First-principles data

When the surface reaction AlF(ads) → Al(ads) + F(ads) on Ru(0001) is calculated with rev-vdW-DF2 (remark: this method puts whole depositions too far uphill), the energy of reaction with all species adsorbed separately is 1.63 eV.
When the reaction O-H* + Hf(MeCp)2Me2 → O-Hf(MeCp)Me2* + MeCpH (Hf(MeCp)2Me2 = dimethylbis(methylcyclopentadienyl)hafnium) on methylated amorphous SiO2 (a model of SiOCH), with 2.8 Si-CH3 and 1.4 OH per nm² (1.45 nm² cell) is calculated with HSE06-D3(BJ)//r2SCAN+rVV10 (remark: not checked against measurements; one patch of a glass that a learned potential made; the slab may have a lower form), the reaction energy before product desorption, relative to the separated reactants is -1.12 eV, the reaction energy between isolated reactants and isolated products is -0.61 eV and the product desorption energy is 0.50 eV.
When the reaction CH3C(CH2)CH2* → CH3C(CH)CH2* + H* on Al/Ni-terminated NiAl(110) is calculated with optB88-vdW//rev-vdW-DF2 (remark: not checked against measurements), the energy of reaction with all species adsorbed separately is 0.26 eV.
We ran optB88-vdW//rev-vdW-DF2 on the reaction Mo((CH3)3CN)(N(CH3)2)2* → Mo((CH3)3CN)(N(CH3)2)* + N(CH3)2* on Mo(111) (remark: this method puts whole depositions too far uphill) and found that its energy of reaction with all species adsorbed separately is -0.56 eV.
When the reaction CH2C* → CH2* + C* on Mo/Si-terminated tetragonal MoSi2(110) is calculated with r2SCAN+rVV10//rev-vdW-DF2 (remark: not checked against measurements), the energy of reaction with all species adsorbed separately is 0.34 eV.
When the reaction SiH2(NEt2)2 → SiH(NEt2)2* + H* (SiH2(NEt2)2 = bis(diethylamino)silane) at a full inhibitor layer of aniline (bound by aniline → C6H6N* + ½ H2; 2.0 per nm²) on bare (110) face of tungsten (A = 1.48 nm² per cell) is calculated with rev-vdW-DF2//r2SCAN+rVV10 (remark: not checked against measurements), the reaction energy before product desorption, relative to the separated reactants is -2.14 eV.
We ran HSE06-D3(BJ)//r2SCAN+rVV10 with a ωB97M-V cluster correction on the etch step (*Si)GeCl3 → *SiCl + GeCl2(g) (GeCl2 leaving; once the site has reacted with 2 Cl2; Ge in place of the reacting Si atom) on Si(100)-(2×1):Cl with one Cl on each dimer atom (surface area of 1.18 nm² per cell) (remark: r2SCAN+rVV10 missed its lab check on desorption; includes the strain of a crowded layer) and found that its net reaction energy after product desorption is -0.50 eV and its desorption energy (E_des) of the gas-phase product is 0.44 eV.
When the reaction Si-O + HCl → Si-Cl + H-O of one molecule with one Si-O bond in Si22C22O33H66 model of organosilicate glass (SiCOH) with a methyl-to-silicon ratio of 1 (one typical bond, r = 1.63 Å, θ(Si–O–Si) = 145°, nearest neighbors of attacked Si: 3 O and 1 C, of leaving O: 2 Si) is calculated with r2SCAN on r2SCAN+rVV10 geometries (remark: the same calculation in r2SCAN+rVV10 missed its lab check on reaction energies; the glass is a bond-switching model), the ΔE_rxn (vs. free molecule + empty glass, negative = favourable) is 0.29 eV.
When cyclo[CCCH2CHCHCHCH2CH](ads) + O(ads) → cyclo[CCCH2CHCHCCH2CH](ads) + OH(ads) on Rh(111) is calculated with r2SCAN+rVV10//rev-vdW-DF2 (remark: not checked against measurements; the slab's lower magnetic state isn't used), the energy of reaction with all species adsorbed separately is 0.18 eV.
We ran r2SCAN+rVV10//rev-vdW-DF2 on RuF5* + H* → RuF4* + HF* on Al-terminated RuAl(100) (remark: this method puts whole depositions too far uphill) and found that its energy of reaction with all species adsorbed separately is 0.00 eV.
When the reaction [C2H5O]* + MoOCl4 → Cl* + [C2H5O]MoOCl3 at a full inhibitor layer of ethanol (bound by EtOH → C2H5O* + ½ H2; 6.7 per nm²) on pristine TiN(100) (A = 1.78 nm² per cell) is calculated with rev-vdW-DF2//r2SCAN+rVV10 (remark: not checked against measurements), the reaction energy between isolated reactants and isolated products is -0.50 eV.
When the reaction O-H* + Hf(MeCp)2Me(OMe) → O-Hf(MeCp)2Me* + MeOH (Hf(MeCp)2Me(OMe) = methoxo(methyl)bis(methylcyclopentadienyl)hafnium) at a full inhibitor layer of (dimethylamino)trimethylsilane (bound by SiMe3(NMe2) + H* → SiC3H9* + C2H7N; 2.5 per nm²) on amorphous HfO2 with 6.7 OH per nm² (1.19 nm² cell) is calculated with optB88-vdW//r2SCAN+rVV10 (remark: not checked against measurements; a surface atom is drawn up, over an unknown barrier; one patch of a glass that a learned potential made), the reaction energy before product desorption, relative to the separated reactants is 0.97 eV and the reaction energy between isolated reactants and isolated products is 0.92 eV.
When cyclo[CH(O)CHCH2CHCHCH](ads) + O(ads) → cyclo[CH(O)CHCHCHCHCH](ads) + OH(ads) on Ir(111) is calculated with r2SCAN+rVV10//rev-vdW-DF2 (remark: not checked against measurements), the energy of reaction with all species adsorbed separately is -0.09 eV.
We ran optB88-vdW//r2SCAN+rVV10 on the reaction N-H* + CoCp(CO)2 → N-Co(CO)2* + CpH (CoCp(CO)2 = dicarbonyl(cyclopentadienyl)cobalt) on amorphous Si3N4 with 4.3 NH2 and 4.3 NH per 100 Å² of surface (A = 1.16 nm² per cell) (remark: not checked against measurements; its edge-sharing tetrahedra may be unusually reactive; one patch of a glass that a learned potential made; the slab has a lower form) and found that its reaction energy before product desorption, relative to the separated reactants is 0.19 eV, its reaction energy between isolated reactants and isolated products is 0.74 eV and its product desorption energy is 0.55 eV.